DFT results

Calculations on the reaction Hf(CO)* + 4 F* → Hf vacancy + HfF4(CO)(g) at a top Hf atom (originally bonded to 5 F and 1 O) on amorphous HfO$_2$ film surface carrying 6.7 fluorine atoms per nm² (periodic surface cell, 1.19 nm² in area) with r²SCAN+rVV10 (remark: not checked against measurements; a state may be metastable; one patch of a glass that a learned potential made; the surface is metastable, as it has a lower form) yield a desorption energy of the etching product of 4.37 eV.
Calculations on the reaction Al(PMe3)2* + 3 F* → Al vacancy + AlF3(PMe3)2(g) at a top Al atom (originally bonded to 5 F) on amorphous AlF$_3$ (periodic surface cell, 1.39 nm² in area) with rev-vdW-DF2//r²SCAN+rVV10 (remark: not checked against measurements; a state may be metastable; one site of one small amorphous model) yield a desorption energy of the etching product of 3.65 eV.